potassium rhodium hafnium sulfide (KRhHfS3) (space group No. 11)
functional: r2SCAN
density of states at the Fermi level: 0.29 per eV per atom

intermetallic LaMgAl4 (space group No. 191)
functional: r2SCAN
density of states at the Fermi level: 0.39 per eV per atom